| Compound | Case | Functional | Peak retarding force on the recoiling fluorine atom [eV/Å] | Upward displacement of the F atom at maximum force [Å] | Polar emission angle as the F comes clear of the surface [deg] | Lateral translational energy of F upon detachment from the surface [eV] | E_kin of the slab at the instant the ejected F clears the surface [eV] | Largest slab-atom displacement at the moment the ejected F comes clear [Å] |
|---|---|---|---|---|---|---|---|---|
| OH/H-terminated Si(100)-(2×1) (one of each per dimer, all OH on the same side of the row) after replacement of 1.7 OH per nm² by F | recoil ejection of F from the surface, F coordinated to 1 Si of the surface and sitting 0.66 Å below the top atom, one run after a 6.878 eV kick straight out along the normal, lateral cell area 1.18 nm², 0 K | r2SCAN molecular dynamics | 3.84 | 0.45 | 20 | 0.13 | 0.31 | 0.62 |